Calculations on a Cl atom (bonded to Mo; accepting an H bond from O; one of 2 alike) of intact adsorbed MoCl5 on low-cristobalite SiO2 (101) facet carrying trimethylsilyloxy groups at 2.4/nm² and OH at 2.4/nm² (coverage 0.61 × 10¹⁴ cm⁻²) with r2SCAN ΔSCF on r2SCAN+rVV10 geometries (remark: not checked against measurements; one of several forms of this termination) yield an E_B(Cl 2p3/2) − E_B(Cl 2p3/2, Cl bonded to H in HCl gas) of -3.67 eV, a Cl 2p3/2 binding-energy shift excluding final-state relaxation, relative to Cl bound to H in gaseous HCl of -0.76 eV and a core-hole screening part of the Cl 2p3/2 CLS relative to Cl bonded to H in an isolated HCl molecule of -2.91 eV.